formula; functional; remark; result
melt-quenched amorphous BCH (atomic ratio B:C:H = 35:30:35, ρ = 1.384 g/cm³); r2SCAN+rVV10; a learned potential made the glass; "tensile modulus 64.0 GPa; mean coordination 4.17; avg. bond length 1.650 angstrom; formation energy 0.119 eV per atom; pressure -0.67 GPa"
melt-quenched amorphous Si4CN5 (ρ = 3.084 g/cm³); r2SCAN+rVV10; a learned potential made the glass; "tensile modulus 280 GPa; mean coordination 3.47; avg. bond length 1.740 angstrom; formation energy -0.792 eV per atom; pressure -0.44 GPa"
amorphous H46C19N18Si17 at 2.296 g/cm³; r2SCAN+rVV10; a learned potential made the glass; "tensile modulus 148 GPa; mean coordination 3.66; avg. bond length 1.731 angstrom; formation energy -0.384 eV per atom; pressure 8.7 GPa"
melt-quenched amorphous SiBH (atomic ratio Si:B:H = 13:78:9, ρ = 1.985 g/cm³); r2SCAN+rVV10; a learned potential made the glass; "tensile modulus 177 GPa; mean coordination 5.56; avg. bond length 1.859 angstrom; formation energy 0.223 eV per atom; pressure -5.4 GPa"
melt-quenched amorphous silicon-nitrogen-oxygen-hydrogen (30 at.% Si, 20 at.% N, 10 at.% O and 40 at.% H, ρ = 2.362 g/cm³); r2SCAN+rVV10; a learned potential made the glass; "tensile modulus 94.5 GPa; avg. bond length 1.713 angstrom; formation energy -0.798 eV per atom; pressure 7.2 GPa"
amorphous C84H16 at 2.603 g/cm³; r2SCAN+rVV10; a learned potential made the glass; "tensile modulus 400 GPa; mean coordination 3.37; avg. bond length 1.472 angstrom; formation energy 0.437 eV per atom; pressure 14 GPa"
melt-quenched amorphous C0.65B0.18N0.17 (ρ = 2.935 g/cm³); r2SCAN+rVV10; a learned potential made the glass; "tensile modulus 503 GPa; mean coordination 3.43; avg. bond length 1.494 angstrom; formation energy 0.245 eV per atom; pressure 15 GPa"
amorphous Si73N27 at 2.700 g/cm³; r2SCAN+rVV10; a learned potential made the glass; "tensile modulus 160 GPa; mean coordination 3.75; avg. bond length 2.090 angstrom; formation energy -0.290 eV per atom; pressure 2.2 GPa"
amorphous H50B20N18C12 at 1.810 g/cm³; r2SCAN+rVV10; a learned potential made the glass; "tensile modulus 111 GPa; mean coordination 3.60; avg. bond length 1.512 angstrom; formation energy -0.385 eV per atom; pressure 10 GPa"
melt-quenched amorphous C (ρ = 3.079 g/cm³); r2SCAN+rVV10; a learned potential made the glass; "tensile modulus 716 GPa; mean coordination 3.69; avg. bond length 1.522 angstrom; formation energy 0.618 eV per atom; pressure 5.3 GPa"
amorphous C58H42 at 1.526 g/cm³; r2SCAN+rVV10; a learned potential made the glass; "tensile modulus 61.7 GPa; mean coordination 3.23; avg. bond length 1.428 angstrom; formation energy 0.0761 eV per atom; pressure 1.6 GPa"
melt-quenched amorphous C0.95B0.05 (ρ = 2.369 g/cm³); r2SCAN+rVV10; a learned potential made the glass; "tensile modulus 334 GPa; mean coordination 3.17; avg. bond length 1.460 angstrom; formation energy 0.571 eV per atom; pressure -0.38 GPa"
melt-quenched amorphous BCH (atomic ratio B:C:H = 60:35:5, ρ = 2.360 g/cm³); r2SCAN+rVV10; a learned potential made the glass; "tensile modulus 304 GPa; mean coordination 4.49; avg. bond length 1.667 angstrom; formation energy 0.317 eV per atom; pressure 0.45 GPa"
amorphous Si40N35H25 at 2.355 g/cm³; r2SCAN+rVV10; a learned potential made the glass; "tensile modulus 130 GPa; avg. bond length 1.826 angstrom; formation energy -0.621 eV per atom; pressure -1.5 GPa"